Task: estimate the HSE06 result for Sr<sub>2</sub>In<sub>3</sub>Bi<sub>2</sub> intermetallic (space group C2/m, no. 12) (remark: doubtful: it includes the strain energy of another functional's geometry).
Answer: E<sub>f</sub> -0.5 eV per atom

Task: estimate the PBEsol+D3(BJ) result for In2TeS4 (space group I4/m) (remark: doubtful: it includes the strain energy of another functional's geometry).
Answer: E<sub>f</sub> -0.5 eV per atom

Task: estimate the LDA result for the lithium calcium iodide Li<sub>2</sub>CaI<sub>4</sub> (space group C2/m, no. 12) (remark: doubtful: it includes the strain energy of another functional's geometry).
Answer: E<sub>f</sub> -1.7 eV per atom

Q: What does HSE06 give for Cu<sub>5</sub>Al intermetallic (space group P-62m, no. 189) (remark: doubtful: it includes the strain energy of another functional's geometry)?
A: The E<sub>f</sub> is -0.1 eV per atom.